- CaPt₃Si (I4mm, no. 107): N12 (remark: doubtful: it includes the strain energy of another functional's geometry) E_f -0.85 eV per atom